Simulation summary

* the reaction NH3* + Cl* → NH2* + HCl* on Si-terminated tetragonal MoSi2(112): r2SCAN+rVV10//rev-vdW-DF2 (remark: not checked against measurements) energy change of the surface reaction, each species adsorbed on its own 1.30 eV
* diamond (100) surface, initially bare with (2×1) symmetric dimers, with 11.9 × 10¹⁴ H atoms/cm² adsorbed, removal of one surface atom as CH4(g), surface unit cell of 1.01 nm²: RPBE//r2SCAN+rVV10 (remark: not checked against measurements; an upper bound; r2SCAN+rVV10's magnetism here may be an artefact) energy cost of removal at the easiest site found, with any ligands abstracted from the surface 7.90 eV
* ZrO2/SiO2 on Si(001), O atom (bonded to 2 Si at 1.61 to 1.63 Å with an angle of 147°; 2.6 Å into the amorphous SiO2 from the Si/SiO2 interface at the channel's lower face) in a stack: PBEsol ΔSCF on HSE06 geometries (remark: atoms' shifts narrowly missed their lab check; one small model of the interface) O 1s BE shift (vs. mean line inside the a-SiO2 on top of the channel) -0.02 eV, O 1s initial-state shift with respect to the average binding energy in the interior of the amorphous SiO2 on top of the channel 0.02 eV, screening term in ΔE_B(O 1s), with zero at the interior mean of the a-SiO2 film on the top surface of the channel -0.04 eV
* zinc-blende GaAs (F-43m), interstitial P: DD-RSH-CAM shortest P–Ga bond length, q = +1 2.22 angstrom, shortest P–Ga bond length, q = 0 2.28 angstrom, shortest P–Ga bond length, q = -1 2.23 angstrom
* cyclo[C(CH2CH3)CH2CH2CHCHCH](ads) on Ru(10-11): RPBE//rev-vdW-DF2 (remark: the same calculation in rev-vdW-DF2 missed its lab check) E_ads (negative if bound) -0.80 eV, formation energy relative to CH4(g) and H2(g) 7.89 eV
* hydroxylated α-Al2O3(0001) surface with 15.3 bridging OH groups per nm², F atom (bonded to Nb; accepting an H bond from O; one of 5 alike) of intact adsorbed NbF5, at a coverage of 0.73/nm²: r2SCAN ΔSCF on r2SCAN+rVV10 geometries (remark: not checked against measurements; a bond of the surface opens) initial-state part of the F 1s shift (relative to F bonded to Nb in gaseous NbF5, 1.84 Å from its heavy neighbour) -2.08 eV
* adsorbate-free Si0.5Ge0.5(100) with p(2×2) dimer buckling, reaction Ge2H6 → GeH2* + H* + GeH3* (in which further bonds part too), 1.22 nm² surface unit cell: HSE06-D3(BJ)//r2SCAN+rVV10 (remark: r2SCAN+rVV10 missed its lab check on barriers; a lower path may exist; one random arrangement of the alloy) barrier height measured from the adsorbed state 0.61 eV, E_TS relative to the separated reactants -0.28 eV
* monoclinic zirconium dioxide, fluorine interstitial (F_i), N↑ − N↓ equivalent to 2 μB at q = +1 and 1 μB at q = 0, higher-lying local minimum at q = +1: DD-r2SCAN (remark: the same atoms are lower as another defect; such values missed their lab check) E_em for electron capture at q = +1 (vertical, if radiative) 4.05 eV
* pair of neutral O and F atoms in vacuum, lowest-energy electronic solution found, vs. two non-interacting atoms: scalar-relativistic Hartree-Fock (remark: not checked against measurements) pair interaction energy at an interatomic distance of 0.8 Å 25.37 eV, pair interaction energy at an interatomic distance of 0.9 Å 12.27 eV, pair interaction energy at an interatomic distance of 1 Å 5.603 eV, pair interaction energy at an interatomic distance of 1.1 Å 2.387 eV, pair interaction energy at an interatomic distance of 1.2 Å 1.019 eV
* asymmetric 50.1° grain boundary (2 -3 0)/(-2 8 -7) (Σ39) in L12 Ni3Si: r2SCAN (remark: not checked against measurements) grain boundary energy 1.5 J/m2
* c-indium(III) oxide, vacancy on the indium sublattice (V_In), In site type: 6 × O at mean 2.19 Å, spin polarization 0 μB at q = -1 and 1 μB at q = -2, metastable minimum used for q = -1: HISS (remark: one charge is never the lowest (negative U); a lower electronic state was found; one vibration describes it poorly; from an extrapolated curve; such barriers missed their lab check, and real ones can be far lower) Marcus activation energy for electron capture by the defect in charge state -1 0.55 eV
* gaseous WHCl4, name: tetrachlorohydridotungsten: binary-encounter-Bethe (BEB) theory on Hartree-Fock orbitals with an ωB97M-V threshold (remark: not checked against measurements; Hartree-Fock's electronic state may differ from DFT's) total electron-impact ionization cross section Q_ion(10 eV) 0.117 Å², total electron-impact ionization cross section Q_ion(12 eV) 0.289 Å², total electron-impact ionization cross section Q_ion(15 eV) 1.56 Å², total electron-impact ionization cross section Q_ion(20 eV) 5.58 Å², total electron-impact ionization cross section Q_ion(30 eV) 11.0 Å², total electron-impact ionization cross section Q_ion(50 eV) 15.4 Å²
* cubic gallium phosphide, chromium interstitial (Cr_i): r2SCAN with HSE06 band edges (remark: a lower state may be missing) ZPL for capture of a valence-band hole (initial charge state 0) 2.00 eV, reorganization energy for hole capture by the q = 0 defect 0.30 eV, mean phonon energy ħω for hole capture at q = 0 27 meV, HR factor S, lower limit (h⁺ capture, charge state 0) 11.1, classical hole capture barrier (q = 0) 2.44 eV, PL FWHM (300 K, hole capture, initial charge 0) 0.30 eV
* binding of Cl⁻ to [AlCl(H2O)5]²⁺ in aqueous solution to form [AlCl2(H2O)4]⁺ and H2O: ωB97M-V/C-PCM//B3LYP-D4 with no outer waters (remark: the same calculation in ωB97M-V/SMD missed its lab check; a structure keeps a stray imaginary mode) binding constant expressed as log10 K at 25 °C 7.1
* gas-phase dissociative electron attachment e⁻ + InH(NEtMe) → InH + NEtMe⁻: r2SCAN-D4//ωB97X-D3(BJ) (remark: not checked against measurements) reaction threshold energy from thermochemistry at 0 K 0.60 eV
* CH3NH2* fragmentation step giving CH3* + NH2* on an IrAl(110) slab with an Al/Ir mixed termination: harmonic transition-state theory on RPBE//rev-vdW-DF2 log10(k_f/s⁻¹) at 200 °C -7.1, log10(k_f/s⁻¹) at 300 °C -3.4, log10(k_f/s⁻¹) at 400 °C -0.7, log10 of the reverse reaction rate per site in s⁻¹ at unit coverages and 300 °C -3.7, log₁₀ of the surface reaction probability per collision from the gas phase at 300 °C -16.6
* Si(100)-(2×1), with one OH and one H on each dimer, and every OH on the same side of the row, etch step (*Si)2(*SiH)Si(OH) + HCl(g) → (*Si)2(*SiH)SiCl + H2O(g) (HCl replacing OH), 1.18 nm² cell: rev-vdW-DF2//r2SCAN+rVV10 (remark: r2SCAN+rVV10 missed its lab check on barriers) barrier height measured from the adsorbed state 0.53 eV, transition state energy with respect to the separated reactants 0.02 eV, transition-state energy relative to the adsorbed products 0.67 eV
* Al4NiLu (Cmcm, #63), r2SCAN-relaxed structure, a < c < b: LAK + Boltzmann transport with a constant mean free path (remark: not checked against measurements) three-axis-averaged transverse orbital Δρ/ρ(0) at Bℓ = 100 T nm (ℓ the mean free path) 2.3 %, three-axis-averaged transverse orbital Δρ/ρ(0) at Bℓ = 1000 T nm (ℓ the mean free path) 49 %, longitudinal orbital MR (three-axis average, field × mean free path = 100 T nm) 1.6 %, longitudinal orbital MR (three-axis average, field × mean free path = 1000 T nm) 25 %
* clean Cu(111), reaction Hf(NMe2)4 → C8H23HfN4* + H* (by C-H scission; Hf(NMe2)4 = tetrakis(dimethylamido)hafnium) at a full inhibitor layer of benzenethiol (bound by PhSH → C6H5S* + ½ H2; 5.4 per nm²), less one molecule per cell,, 1.48 nm² surface unit cell: r2SCAN+rVV10 (remark: not checked against measurements; a product has no bond to the surface, and might desorb; a surface atom is drawn up, over an unknown barrier; the inhibitors move aside, over an unknown barrier) reaction energy from the separated reactants to the adsorbed products 1.76 eV
* fluorinated wurtzite ZnO(10-10), with 11.9 F per nm², O atom (in ClMoO2; bonded to Mo, and to Zn of the surface) of reacted MoO2Cl2 (split into ClMoO2 (on F, O and Zn) and Cl (on Zn)), at a coverage of 0.75/nm²: r2SCAN on r2SCAN+rVV10 geometries (remark: the surface is metastable, as it has a lower form; other products may be lower) net Bader charge of the oxygen atom in the ground state -0.93 e
* the Σ3 (111)[1-10] symmetric tilt grain boundary in bcc W, pulled along its normal at 0 K with the lateral lattice held, 30-site bicrystal 4.5 Å across at its narrowest with boundaries 14 Å apart, 450 eV cutoff: PBEsol (remark: not checked against measurements; usually a few % past an instability) maximum normal stress in a first-principles tensile test 47.1 GPa
* silicon at the coincidence-lattice interface between Ru(0001) and the O-terminated (0001) face of α-quartz SiO2, 1 solute per 0.82 nm², 13:4 surface unit cell match, twist angle 13.9°, SiO2 strain -0.9% and -0.9%: r2SCAN (remark: this method missed its lab check; an idealized interface, with no sites tried inside the SiO2; a lower, rearranged form isn't counted; the fracture surfaces are metastable; the bare oxygen-rich face may have a lower form) change in ideal work of separation per segregant atom, Rice-Wang thermodynamic model, segregant on the Ru fracture surface (negative if embrittling) 0.85 eV, solute-induced change in work of separation, with the solute on the Ru side after fracture 0.17 J/m2
* dissociation of RuH(CO) into Ru(CO) and H in the gas phase: r2SCAN-D4//ωB97X-D3(BJ) (remark: not checked against measurements) D_0 2.84 eV
* N dangling bond (backed by two Si) near the interface of Si3N4 on the polar faces of GaN, 2.7 Å into the amorphous Si3N4 from interface 1, the Ga face, (0001), of GaN against Si3N4, total charge 0, reaction: N-H + H′2 → N-H′ + HH′: HSE06 (remark: one path at one site in one model; the bonds that change differ from those named; an end point may not be fully relaxed; more than one step, with one saddle converged; not checked against measurements) E_a,rev 1.30 eV